Calculated properties

crystal, system, theory, result
intermediate in the aqueous cleavage of the Si-C bond of Si(CH2SiH3)(OH)2-CH2SiH3 (a cluster model of SiC or SiCO) by HF2⁻, "3 further explicit waters, etchant at 1 mol/L, associative path; at this point: adduct", ωB97M-V/SMD//B3LYP-D4, Wiberg index of the scissile Si–C bond to the leaving group 0.75; partial charge on the central Si from IAO population analysis 1.70 e; IAO charge q(C) of the leaving atom -1.10 e; Wiberg bond index of the newly formed Si–F bond 0.44
"first intermediate in the aqueous cleavage of the Si-C bond of Si(OH)3-C≡CH (a cluster model of a low-k film, as made or after a plasma) by HF2⁻", "3 further explicit waters, etchant at 1 mol/L, associative path; at this point: adduct", ωB97M-V/SMD//B3LYP-D4, Wiberg index of the scissile Si–C bond to the leaving group 0.71; partial charge on the central Si from IAO population analysis 1.82 e; IAO charge q(C) of the leaving atom -0.46 e; Wiberg bond index of the newly formed Si–F bond 0.46
first transition state in the aqueous cleavage of the Si-C bond of SiF3-CH3 (a cluster model of a low-k organosilicate) by OH⁻, "6 further explicit waters, etchant at 1 mol/L, associative path; at this point: Si-O forms and H transfer", ωB97M-V/SMD//B3LYP-D4, Wiberg index of the scissile Si–C bond to the leaving group 0.85; partial charge on the central Si from IAO population analysis 2.01 e; IAO charge q(C) of the leaving atom -0.96 e; Wiberg bond index of the forming Si–O bond 0.03
third transition state in the aqueous cleavage of the Si-C bond of SiF3-CH3 (a cluster model of a low-k organosilicate) by F⁻ with NH4⁺, "3 further explicit waters, etchant at 1 mol/L, its parts already together, associative path; at this point: Si-C breaks and H transfer", ωB97M-V/SMD//B3LYP-D4, Wiberg index of the scissile Si–C bond to the leaving group 0.38; partial charge on the central Si from IAO population analysis 1.97 e; IAO charge q(C) of the leaving atom -0.91 e
intermediate in the aqueous cleavage of the Si-C bond of Si(OH)2F-CH3 (a cluster model of a low-k organosilicate) by acid hydrolysis with H3O⁺, "3 further explicit waters, etchant at 1 mol/L, associative path; at this point: adduct", ωB97M-V/SMD//B3LYP-D4, Wiberg index of the scissile Si–C bond to the leaving group 0.80; partial charge on the central Si from IAO population analysis 1.85 e; IAO charge q(C) of the leaving atom -0.93 e
the first transition state in the aqueous cleavage of the Si-C bond of Si(CH3)3-CH3 (a cluster model of a low-k organosilicate) by HF, "3 further explicit waters, etchant at 1 mol/L, direct path with no adduct; at this point: H transfer", ωB97M-V/SMD//B3LYP-D4, Wiberg index of the scissile Si–C bond to the leaving group 0.45; partial charge on the central Si from IAO population analysis 1.50 e; IAO charge q(C) of the leaving atom -0.85 e
the intermediate in the aqueous cleavage of the Si-C bond of SiF3-CH3 (a cluster model of a low-k organosilicate) by OH⁻, "2 further explicit waters, etchant at 1 mol/L, associative path; at this point: adduct", ωB97M-V/SMD//B3LYP-D4, Wiberg index of the scissile Si–C bond to the leaving group 0.77; partial charge on the central Si from IAO population analysis 1.91 e; IAO charge q(C) of the leaving atom -0.94 e; Wiberg bond index of the newly formed Si–O bond 0.68
the first transition state in the aqueous cleavage of the Si-C bond of Si(CH2SiH3)F2-CH2SiH3 (a cluster model of SiC or SiCO) by acid hydrolysis with H3O⁺, "3 further explicit waters, etchant at 1 mol/L, direct path with no adduct; at this point: H transfer", ωB97M-V/SMD//B3LYP-D4, Wiberg index of the scissile Si–C bond to the leaving group 0.61; partial charge on the central Si from IAO population analysis 1.92 e; IAO charge q(C) of the leaving atom -1.10 e
first transition state in the aqueous cleavage of the Si-C bond of Si(OH)3-CH(SiH3)2 (a cluster model of SiC or SiCO) by HF, "3 further explicit waters, etchant at 1 mol/L, associative path; at this point: Si-F forms", ωB97M-V/SMD//B3LYP-D4, Wiberg index of the scissile Si–C bond to the leaving group 0.73; partial charge on the central Si from IAO population analysis 1.82 e; IAO charge q(C) of the leaving atom -1.30 e; Wiberg bond index of the forming Si–F bond 0.20
Si(OH)3–CH2Si(OH)3 in an aqueous environment, before reaction begins at the bond denoted by the dash, ωB97M-V/SMD//B3LYP-D4, Wiberg index of the scissile Si–C bond to the leaving group 0.76; partial charge on the central Si from IAO population analysis 1.86 e; IAO charge q(C) of the leaving atom -1.21 e; HOMO eigenvalue -10.774 eV; lowest unoccupied MO energy (orbital may be spatially diffuse) 0.570 eV
the first transition state in the aqueous cleavage of the Si-C bond of Si(OH)2F-CH3 (a cluster model of a low-k organosilicate) by HF, "3 further explicit waters, etchant at 1 mol/L, associative path; at this point: Si-F forms and H transfer", ωB97M-V/SMD//B3LYP-D4, Wiberg index of the scissile Si–C bond to the leaving group 0.79; partial charge on the central Si from IAO population analysis 1.87 e; IAO charge q(C) of the leaving atom -0.94 e; Wiberg bond index of the forming Si–F bond 0.22
the second intermediate in the aqueous cleavage of the Si-C bond of Si(NH2)3-CH2SiH3 (a cluster model of SiCN) by acid hydrolysis with H3O⁺, "3 further explicit waters, etchant at 1 mol/L, associative path; at this point: adduct", ωB97M-V/SMD//B3LYP-D4, Wiberg index of the scissile Si–C bond to the leaving group 0.72; partial charge on the central Si from IAO population analysis 1.67 e; IAO charge q(C) of the leaving atom -1.08 e